Computed values

Formula; Space group; System; Theory; Substitution energy [eV]
HfSSe; P-1; substitutional chlorine impurity at the sulfur site, 1 out of 12; PET-MAD-S 1.6+D3(BJ) (machine-learned potential); -0.57